First-principles data

bare Ru(0001) surface, bis(cyclopentadienyl)dimethylhafnium adsorbed on a full inhibitor layer of (dimethylamino)trimethylsilane (bound by SiMe3(NMe2) → SiC5H14N* + ½ H2; 1.9 per nm²), less one molecule per cell,, 1.57 nm² cell by r2SCAN+rVV10 (remark: the inhibitors move aside, over an unknown barrier) → shortest carbon–ruthenium distance, from the molecule to the surface 2.14 Å, shortest hafnium–ruthenium distance, from the molecule to the surface 2.64 Å, height of the precursor Hf atom above the topmost heavy atom of the undisturbed layer -2.2 Å, net QTAIM (Bader) charge of the adsorbed species -0.33 e